Compound & Space group & Theory & Result \\
\hline
ordered Sc$_{0.5}$Ga$_{0.25}$Al$_{0.25}$N & P3m1 & GW (G0W0 from PBEsol) & theoretical energy gap 3.9 eV \\
Ta$_5$Ti$_2$C$_6$Si & R3m & SevenNet-l3i5 (machine-learned potential) & Voigt–Reuss–Hill shear modulus 113.9 GPa; VRH Young's modulus 295.3 GPa; elastic constant C$_{11}$ 410.8 GPa; elastic constant C$_{12}$ 152.8 GPa; elastic constant C$_{13}$ 173.7 GPa; elastic constant C$_{33}$ 357.9 GPa \\